Calculated properties

CO2* dissociation to CO* + O* on O/Mo(110) with an initial coverage of 10.7 O atoms/nm², supercell area of 1.12 nm²
functional: harmonic transition-state theory on optB88-vdW//rev-vdW-DF2
remark: the same calculation in rev-vdW-DF2 missed its lab check on clean surfaces' barriers; the layer has a lower arrangement that the search missed; any barrier to entering the layer is left out
decadic logarithm of the reactive sticking coefficient at 300 °C in the absence of blocking by the layer: -1.0

clean Rh(111) surface, C atom (in C8H10O2Ru; bonded to O and Ru, and to Rh of the surface; one of 2 alike) of the adsorbed product of the step Ru(dmbd)(CO)3 → Ru(dmbd)(CO)2* + CO* (dmbd = 2,3-dimethylbutadiene), adsorbate coverage of 1.01 per nm²
functional: r2SCAN+rVV10
remark: the product may have lower forms
d(C–O): 1.18 angstrom
d(C–Ru): 1.99 angstrom
C(adsorbate)-Rh(surface) bond distance: 1.99 angstrom
height along the surface normal, measured from the adsorbate-free slab's topmost heavy atom: 2.1 angstrom

diffusion of the pair of substitutional Ge and a vacancy on Si sites along the Σ19 (331)[1-10] symmetric tilt grain boundary in diamond-cubic Si, q = 0
functional: DD-PBE0
remark: not checked against measurements; not relaxed in its magnetic state; its electronic state is unsure
energy change on moving the defect from bulk silicon to its segregation site (negative if trapped): -0.99 eV

Ge in place of one Al atom 4.3 Å below the Al/Rh-terminated RhAl(110) surface
functional: RPBE on rescaled rev-vdW-DF2 geometries
remark: the same calculation in rev-vdW-DF2 missed its lab check on pure metals
substitution energy E_sub (Ge on the Al site, elemental solid reference states): 1.57 eV

non-crystalline In–Ga–Zn oxide with [In]:[Ga]:[Zn] = 10:1:1, O atom (neighbours In at 2.11 Å (which has 6 O), In at 2.12 Å (4 O), Zn at 2.13 Å (4 O), In at 2.28 Å (3 O); 3.35 Å from the defect) at an O vacancy (charge 0; the missing O was bonded to 3 In; nearest metals In at 1.3 Å, In at 1.9 Å, In at 2.5 Å, In at 3.6 Å and In at 3.6 Å)
functional: LAK ΔSCF on r2SCAN geometries
remark: not checked against measurements; a learned potential made the glass; includes a lasting rearrangement of the glass
ΔEB(O 1s) with respect to the pristine-film O average: 0.47 eV

O-deficient orthorhombic Pca2_1 ZrO2 with uncompensated vacancies on 3.12% of the O sites, Zr32O62 cell, single-domain (111) film at -2% equibiaxial strain, index 1 for the long axis and 3 for the direction of polarization with respect to fluorite
functional: PBEsol
remark: not checked against measurements
second-order elastic constant C11: 401 GPa
second-order elastic constant C22: 368 GPa
second-order elastic constant C33: 309 GPa
second-order elastic constant C23: 121 GPa
second-order elastic constant C13: 128 GPa
second-order elastic constant C12: 177 GPa

HfO2:Pb (Pca2₁, 3.12% cation-site substitution, 1.56% of O sites vacant for charge balance), fully relaxed, single Hf31PbO63 SQS
functional: HSE06
remark: not checked against measurements
average ion-clamped dielectric constant ε∞: 4.47

aqueous cleavage of the Si-O bond of SiH-O at a corner of the cage Si4O6, whose other corners bear H (a cluster model of hydrogen silsesquioxane) by water, microsolvated by 3 additional waters, in pure water, associative channel
functional: ωB97M-V/SMD//B3LYP-D4
remark: this method missed its lab check
gas-phase electronic contribution to the activation free energy at 25 °C: 47.3 kJ/mol
continuum solvation contribution to the Gibbs energy of activation at 25 °C: -44.0 kJ/mol
ZPE contribution to ΔG‡ at 25 °C: 4.4 kJ/mol
thermal enthalpy term in the activation free energy at 25 °C: -0.8 kJ/mol
entropic contribution (−TΔS‡) to the Gibbs free energy of activation at 25 °C: 46.0 kJ/mol

gas-phase silylation reaction Hf(N(CH3)2)4 + SiH4 → Hf(N(CH3)2)3(SiH3) + HN(CH3)2
functional: r2SCAN-D4//ωB97X-D3(BJ)
remark: not checked against measurements
Δ‡H at 298 K (singlet PES, referenced to separated reactants): 89.3 kJ/mol

bilayer of H-WSTe (Te-W-S from the bottom) on WSe2 in AbA AcA stacking, stacking listed bottom to top, anions in uppercase, layers strained to a common in-plane lattice constant
functional: optB86b-vdW
remark: not checked against measurements; sensitive to the choice of valence shells
relative energy with respect to AbA BaB stacking: 79.62 meV per unit cell
d_int (distance between the layers' facing atomic planes): 3.932 angstrom

gas-phase ion-pair formation e⁻ + c-C4H3F5 → C4H2F5⁺ (SMILES FC1[CH]C(F)(F)C1(F)F) (rearranged) + H⁻ + e⁻, parent molecule: 1,1,2,2,3-pentafluorocyclobutane
functional: ωB97M-V//ωB97X-D3(BJ)
remark: not checked against measurements
0 K thermochemical threshold energy: 11.66 eV

gaseous Co(C14H24N2)(C5H5) (C14H24N2 has SMILES C(C=NC1CCCCC1)=NC1CCCCC1), from the crystal with space group P-1, 2 formula units per primitive cell
functional: r2SCAN on an unrelaxed geometry taken from a crystal
energy of the S = 1 state relative to the S = 0 state: 85 kJ/mol
energy of the S = 2 state relative to the S = 0 state: 182 kJ/mol

a-SiCN:H (39 at.% H, Si36N22C28H54), one CH4 molecule, lowest-energy interstitial site of one cell, centre 2.88 Å from the nearest pristine host atom, shortest nonbonded contact H···H 2.37 Å, static configuration
functional: r2SCAN+rVV10
remark: the glass is a bond-switching model
13th highest harmonic frequency of the guest (host atoms fixed): 90 cm-1

CoCl2(10-14) facet, reaction Co* + NMe3(g) → Co(NMe3)* at a top Co atom (originally bonded to 5 Cl), 1.49 nm² supercell
functional: ωB97M-V//r2SCAN+rVV10
remark: not checked against measurements
ΔE of ligand uptake: -1.25 eV

wurtzite AlN (P63mc), C on Al's site, in its lowest form at each charge
functional: DD-r2SCAN
remark: not checked against measurements
lowest principal elastic dipole moment at charge 0 (positive sign: defect expands the lattice): -14.3 eV
intermediate eigenvalue of the elastic dipole tensor in charge state 0 (positive for lattice expansion): -13.6 eV
largest principal value of the elastic dipole tensor in charge state 0 (positive for lattice expansion): 2.8 eV

reaction Ru(dmbd)* → Ru(CH3C(CH2)C(CH2)CH2)* + H* on Ru/Si-terminated CsCl-type RuSi(110), dmbd: 2,3-dimethylbutadiene
functional: harmonic transition-state theory on RPBE//rev-vdW-DF2
remark: the barrier may be too low, as DFT didn't follow the whole path
log10 of the forward rate constant in s⁻¹ at 200 °C: 2.8
log10 of the forward rate constant in s⁻¹ at 300 °C: 4.5
log10 of the forward rate constant in s⁻¹ at 400 °C: 5.8
base-10 logarithm of the per-site reverse rate constant in s⁻¹ at 300 °C and unit coverages: 11.3

hydroxylated α-cristobalite SiO2(101) (single silanols, 4.9 OH/nm²), surface O atom (bonded to Si, and to Hf of the adsorbate; 0.4 Å below the adsorbate-free surface's top heavy atom) beside the adsorbed product of the step Hf-O-H* + Zr(NMe2)4 → Hf-O-Zr(NMe2)3* + HNMe2 (earlier: HfCl4 binds at O-H and loses Cl as HCl, then H2O replaces the grafted group's Cl with OH, releasing HCl (three times)), adsorbate coverage of 0.61 per nm²
functional: HSE06 ΔSCF on r2SCAN+rVV10 geometries
remark: its lab check passed, but had no case like this; the product may have lower forms
binding energy Eb of the oxygen 1s level with respect to the vacuum level of the surface without adsorbates (calibrated to one measured line): 536.99 eV
O 1s BE shift from the substrate signal: -0.96 eV

interstitial H near the interface of Si3N4 on the polar faces of Al0.25Ga0.75N, 1.7 Å into the amorphous Si3N4 from interface 1, the metal face, (0001), of Al0.25Ga0.75N against Si3N4, bonded to 1 N at charge +1, bonded to 1 Ga at charge -1
functional: HSE06
remark: one site in one model; a metastable level; the H stays a proton, with its electrons on the stack's own atoms; this method missed its lab check; includes rebonding
vertical CTL from q = 0 to q = -1 with respect to the Al0.25Ga0.75N VBM: 4.05 eV
reorganisation energy released in charge state -1 after vertical charge transition from 0: 1.33 eV
configuration-coordinate difference ΔQ between the 0 and -1 charge states: 2.7 amu^½ Å

gas-phase reaction HfCl(NH2)3 → Hf(NH2)3 + Cl
functional: PBE0-D3(BJ)
R(Hf-Cl_LG) in the reactant, LG = leaving group: 2.369 angstrom
total Mayer-Wiberg bond order to the leaving ligand: 0.90
relaxed force constant of the bond that breaks: 210 N/m
q_Bader(LG), reactant (LG = leaving group): -0.70 e
ΔE_elec for dissociation into unrelaxed fragments: 552 kJ/mol

the gas-phase silylation SiCl4 + SiH2Cl2 → SiHCl2SiCl3 + HCl
functional: transition-state theory with Eckart tunneling on PBE0-D3(BJ)//ωB97X-D3(BJ)
remark: not checked against measurements
base-10 logarithm of the limiting high-pressure rate constant k∞ in cm³ molecule⁻¹ s⁻¹ at 100 °C: -49.0
base-10 logarithm of the limiting high-pressure rate constant k∞ in cm³ molecule⁻¹ s⁻¹ at 200 °C: -41.7
base-10 logarithm of the limiting high-pressure rate constant k∞ in cm³ molecule⁻¹ s⁻¹ at 300 °C: -36.8
base-10 logarithm of the limiting high-pressure rate constant k∞ in cm³ molecule⁻¹ s⁻¹ at 400 °C: -33.4

Al(C2H5)3* dissociation to Al(C2H5)2* and C2H5* on the Al-terminated θ-CuAl2(001) surface at a precoverage of 4.1 C2H5 nm⁻², supercell area of 1.46 nm²
functional: r2SCAN+rVV10//rev-vdW-DF2
remark: the same calculation in rev-vdW-DF2 missed its lab check on clean surfaces' barriers; the layer rearranges into a higher form than its reference, and a lower one may exist; getting through the layer probably has a higher barrier
Ea,app (from the gas-phase reactant): -0.35 eV

perovskite phase of LaInO3, relaxed to zero stress, Pnma symmetry, referred to the pseudocubic cell with a ≤ b ≤ c
functional: PBEsol on r2SCAN+rVV10 geometries
remark: this method missed its lab check
ε∞ along a: 4.86
relative permittivity at optical frequencies for E ∥ b: 4.99
optical-frequency dielectric constant for E ∥ c: 4.99

pseudomorphic Ni on graphene
functional: rev-vdW-DF2
remark: the same calculation in r2SCAN+rVV10 missed its lab check on wetting; the program warned about an electronic state
average energy per atom to desorb the whole first monolayer as free atoms: 3.56 eV

the 180° domain wall on (010) in polar orthorhombic (Pca21) HfO2, with the tetragonal pattern kept and the polar layers shifted by half a cell, at -1% biaxial strain across the polar axis
functional: HSE06 on r2SCAN+rVV10 geometries
remark: not checked against measurements
domain wall formation energy per unit area: 375.6 mJ/m²
DW motion barrier for a uniform one-step displacement of the whole wall, O confined to its cation tetrahedron: 89.9 mJ/m²

wurtzite AlN with Zn on 8.33% of the cation sites and Hf on 8.33% of the cation sites, (0001) film at 0% biaxial strain, one quasi-random Al40Zn4Hf4N48 cell
functional: LDA
remark: the same calculation in r2SCAN+rVV10 missed its lab check
ε∞ perpendicular to c: 4.94
extraordinary component of the high-frequency dielectric tensor, E ∥ c: 5.26

monoclinic (P21/c) ZrO2 with La on 6.25% of the cation sites and compensating vacancies on 1.56% of the O sites, clamped to the polar phase's (111) plane at -3% biaxial strain, in its own lowest orientation, one quasi-random Zr30La2O63 cell
functional: PBEsol
remark: not checked against measurements
shortest edge length of the pseudo-cubic unit cell: 5.108 angstrom
pseudocubic lattice parameter bpc, with apc ≤ bpc ≤ cpc: 5.157 angstrom
long-axis lattice parameter of the pseudocubic cell: 5.315 angstrom

H2O adsorbed on fluorinated anatase TiO2(101), with 5.2 terminal F and 5.2 bridging F per nm², coverage 0.86 per nm², intact
functional: r2SCAN+rVV10
net Bader charge of the adsorbate: 0.09 e
E_vac(after adsorption) − E_vac(before adsorption): -0.43 eV

pristine NiAl(110), surface Al atom (bonded to 6 Ni and 4 Al, and to Cl of the adsorbate; level with the adsorbate-free surface's top heavy atom; one of 4 alike) beside reacted Cl2 (split into 2 × Cl (on Al and Ni)), adsorbate coverage of 1.08 per nm²
functional: r2SCAN+rVV10
remark: other products may be lower
d_min(Al–Ni): 2.42 angstrom
largest bonded Al–Ni distance: 2.54 angstrom
lower end of the Al–Al bond-length range: 2.81 angstrom
max. Al-Al bond distance: 2.92 angstrom
Al–Cl bond length to the adsorbate: 2.61 angstrom

the gas-phase dissociative electron attachment e⁻ + AlH2(iBu) → AlH(iBu)⁻ + H
functional: B2GP-PLYP-D3(BJ)//ωB97X-D3(BJ)
remark: not checked against measurements
0 K thermochemical threshold energy: 2.57 eV

TiSi2 (Fddd), C54-type cell with b the shortest axis and c the longest
functional: r2SCAN
Bader charge of Si (on the site beside 5 Si and 5 Ti): -0.61 e
Bader charge of Ti (on the site beside 10 Si): 1.21 e

SiGe (F-43m) with Sb on 3.12% of the Ge sites (7.3×10²⁰ cm⁻³), ordered alloy, periodic array of neutral dopants, at the undoped r2SCAN lattice, no spin-orbit coupling
functional: TASK on r2SCAN geometries
remark: not checked against measurements
EF − EC: 0.230 eV

amorphous In-Ga-Zn oxide (In:Ga:Zn = 5:1:3), In atom (bonded to 5 O; 3.27 Å from the defect) at interstitial H (charge -1; as H on metal; nearest metals Zn at 1.7 Å, In at 1.7 Å, Zn at 2.5 Å, In at 3.1 Å and In at 3.3 Å)
functional: r2SCAN
remark: not checked against measurements; a learned potential made the glass; usually not the lowest form at this charge; without the cell's charged background, about 0.2 eV higher per unit of positive charge; with the core hole its sign may differ
initial-state In 1s binding energy relative to the average for indium in the defect-free film: -0.43 eV
initial-state contribution to the In 1s binding energy shift, referenced to the same atom with no defect present: -0.20 eV